1. cubic Ni₇O₈ (space group Fm3̄m, no. 225): r²SCAN+U formation energy per atom -1.17 eV per atom
2. monoclinic K₃Cu₂Cl₉ (space group C2/c, no. 15): r²SCAN modulus of rigidity 5 GPa, Young's modulus 13 GPa
3. rhombohedral LiBa₄MnWTeO₁₂ (space group R3m, no. 160): r²SCAN+U formation energy per atom -2.56 eV per atom
4. orthorhombic PdTiO₄ (space group Cmmm, no. 65): r²SCANh theoretical smallest direct band-gap energy Eg,dir 0.92 eV, density ρ 5.82 g/cc, E_compound − E_competing phases 34 meV/atom
5. trigonal CoSnNbO₆ (space group P321, no. 150): PET-MAD, harmonic, on a structure that the potential relaxed and DFT didn't lowest zone-center optical phonon frequency (MLIP, imaginary shown as negative) 100 1/cm, ML-potential frequency of the top Gamma-point phonon excluding the LO shift 765 1/cm, lowest cell-doubling zone-boundary phonon frequency (MLIP, imaginary modes shown as negative) 76 1/cm, most negative phonon frequency (MLIP, 0 if no imaginary modes) 0 1/cm, maximum phonon frequency (machine-learning potential) 786 1/cm, first moment of the normalised phonon DOS from a machine-learned potential 392 1/cm
6. LiCa2BiO (space group P4/mmm), (101) surface: r²SCAN+rVV10 ionization potential (IP) 3.00 eV
7. monoclinic Mg₄NiMn₃O₈(100) surface (space group C2/m, no. 12): r²SCAN+U surface energy σ 0.95 J/m²
8. triclinic CaLaThB₃N₆ (space group P1̄, no. 2): G0W0 with the Wannier-Mott model (from r²SCAN) (remark: with the binding by the Wannier-Mott model) energy of the lowest-lying direct excitonic state at the G₀W₀+BSE level 3.08 eV
9. MnInGaAlO6 (space group Pna21): HSE06 theoretical smallest direct band-gap energy Eg,dir 3.16 eV
10. rhombohedral AgAsO₃ (space group R3̄, no. 148): r²SCAN density ρ 6.43 g/cc, E_compound − E_competing phases -19 meV/atom, E_coh per atom 3.84 eV per atom
11. NiGeRuO5 (space group Pnma): r²SCAN+U net magnetization 0.00 Bohr magnetons per atom
12. monoclinic Ag₂Nb₂S₅ (space group P2₁/m, no. 11): r²SCAN+rVV10 formation energy per atom -0.86 eV per atom
13. monoclinic Sr₃RuO₅ (space group C2/c, no. 15): r²SCAN average volume per atom 14.5 Å^3/atom
14. Nb5Mn4Pd (space group C2/m): PBEsol average volume per atom 14.5 Å^3/atom
15. manganochromite (manganese(II) chromite): r²SCAN+U largest atomic magnetic moment 4.02 Bohr magnetons, saturation magnetic polarisation Js 0.15 T, energy change from FM to the most stable non-FM ordering -25 meV per magnetic atom; vs measured: saturation moment per atom 0.166 μB (spinel, 0 K)
16. rhombohedral PdGeSb₂S₆ (space group R3̄m, no. 166): r²SCAN+rVV10 net magnetization 0.00 Bohr magnetons per atom
17. orthorhombic BaSrIn₂Se₅ (space group Cmcm, no. 63): r²SCAN average volume per atom 33.0 Å^3/atom
18. cubic NaMgIr₄ (space group F4̄3m, no. 216): r²SCAN average volume per atom 16.6 Å^3/atom
19. Ti4VO5 (space group C2/m): r²SCAN theoretical electronic band gap 0.00 eV
20. Na7AgPd4Te8 (space group Pmn21): r²SCAN formation energy per atom -0.72 eV per atom
21. monoclinic WRh₃As₅ (space group P2₁/c, no. 14): r²SCAN+rVV10 density ρ 9.73 g/cc, E_compound − E_competing phases 123 meV/atom, E_coh per atom 4.96 eV per atom, total DOS at the Fermi energy 0.36 per eV per atom
22. monoclinic TiAsO₃ (space group P2₁/c, no. 14): r²SCAN+U+rVV10 density ρ 4.46 g/cc, E_compound − E_competing phases 79 meV/atom
23. orthorhombic CsAuHg (space group Pnma, no. 62): r²SCAN net magnetization 0.00 Bohr magnetons per atom
24. orthorhombic PaVN₃ (space group Pnma, no. 62): r²SCAN density ρ 9.63 g/cc, E_coh per atom 6.60 eV per atom, total DOS at the Fermi energy 0.286 per eV per atom
25. La2Ni (space group C2/m): PBEsol+DMFT at 600 K with a fixed double counting magnetic-ion share of the DMFT DOS at the gap edge where that share is smaller (0 if gapless or if a wide band sets the gap) 0.00 %
26. Sc3ZrO6 (space group P21/m): r²SCAN average volume per atom 11.1 Å^3/atom
27. rhombohedral LaMoN₃ (space group R3c, no. 161): PBEsol bulk modulus B 169 GPa
28. BiSi2Se6 (space group C2): r²SCAN+rVV10 formation energy per atom -0.42 eV per atom
29. monoclinic VGaSi₂ (space group C2, no. 5): r²SCAN (remark: the magnetic order is undecided) largest atomic magnetic moment 0.20 Bohr magnetons, saturation magnetic polarisation Js 0.03 T, abs((N_↑ − N_↓)/(N_↑ + N_↓)) at EF 15 %, energy change from FM to the most stable non-FM ordering 0.0 meV per magnetic atom
30. orthorhombic TaWMn₄Al₄Si₈ (space group Cmmm, no. 65), double counting: fixed, bands: pbesol, kelvin: 600: PBEsol+DMFT at 600 K with a fixed double counting, paramagnetic DMFT-calculated electronic gap of the paramagnet 0.0 eV, m*/m_DFT from DMFT 1.14, Sommerfeld constant per formula unit calculated within DMFT 7.8 mJ/(mol K²), local magnetic moment at long times in dynamical mean-field theory 0.20 Bohr magnetons, largest single-axis instantaneous local moment from dynamical mean-field theory 1.79 Bohr magnetons
31. orthorhombic MgSi (space group Cmcm, no. 63), nonmagnetic calculation: r²SCAN formation energy per atom 0.12 eV per atom
32. VWO5 (space group P4/n): r²SCAN+U+rVV10 largest atomic magnetic moment 0.69 Bohr magnetons, saturation magnetic polarisation Js 0.00 T, energy change from FM to the most stable non-FM ordering -4.7 meV per magnetic atom